Computed values

According to DFT-r2SCAN, an In atom (bonded to 5 O; 2.89 Å from the defect) at interstitial H (charge +1; as a hydroxyl; nearest metals Zn at 2.5 Å, Ga at 2.5 Å, In at 2.6 Å, Zn at 2.6 Å and In at 2.9 Å) in a-InGaZnO4 (remark: such values missed their lab check, which had only other elements; a learned potential made the glass; includes a lasting rearrangement of the glass) has a ¹¹⁵In nuclear quadrupole coupling constant (C_Q) of -132 MHz and an EFG asymmetry parameter η of 0.06.